Computed values

SevenNet-l3i5 (machine-learned potential) run on Cr₂Ta₂C₃ (C2/m, monoclinic), biaxial ε∥ = +1%, (010) plane (remark: without LO-TO splitting) finished: highest phonon wavenumber at q = 0 (without LO–TO splitting) = 650 1/cm
PET-OMat-S+D3(BJ) (machine-learned potential) run on zinc germanium dinitride (ZnGeN₂) (I4̄2d, tetragonal) finished: c44 = 138.7 GPa, Poisson's ratio (Voigt–Reuss–Hill average) = 0.260, speed of sound (longitudinal, polycrystalline) = 7.018 km s⁻¹, S-wave velocity of the polycrystalline material = 3.996 km s⁻¹, θD from the mean sound velocity = 586.7 K
r²SCAN run on Sr₂NiCuAs₂ (P6̄m2, hexagonal), with the lattice vectors of Sr₂NiCuP₂ finished: ⟨dNN⟩ = 2.592 angstrom, average of the 3 shortest interatomic distances from the As site = 2.304 angstrom
BEEF-vdW run on In2AlGaTe4 (P1) finished: formation enthalpy = -0.35 eV per atom
GGA-PBEsol run on Ba₂MgO₂I₂ (I4/mmm, tetragonal) finished: ε(0) = 9.9
r²SCAN run on Cu₂GaAlO₄ (Pmma, orthorhombic) (remark: doubtful) finished: orientationally averaged effective hole mass (harmonic average) = 2.020 m0
GGA-PBEsol run on SiO2 (P21/c) finished: lowest zone-center optical phonon frequency (negative if imaginary) = 16.35 1/cm, mean electronic dielectric constant ε∞ = 2.275, direction-averaged n(0) = 1.508; vs measured: SiO2 (amorphous): electronic permittivity 2.25; SiO2 (quartz, P3121): refractive index 1.544 (at 589 nm, birefringent)
HSE run on TaNbNi (Ima2, orthorhombic) finished: formation enthalpy = -0.17 eV per atom
GGA-PBEsol run on NaAg₄Br₅ (I4/mmm, tetragonal), +1.6% (001) biaxial strain, out-of-plane dimension fixed finished: strain energy = 3.385 meV/atom, ⟨σ∥⟩ (tension positive) = 1.382 GPa
GGA-PBEsol run on MoNi₅ (P6̄2m, hexagonal) finished: calculated bandgap energy = 0.00 eV
HSE run on KRbAg₂ZrTe₄ (P2, monoclinic) finished: calculated Eg^dir = 2.133 eV
r²SCAN run on CrVCoSi (F-43m) (remark: without LO-TO splitting) finished: highest phonon wavenumber at q = 0 (without LO–TO splitting) = 369 1/cm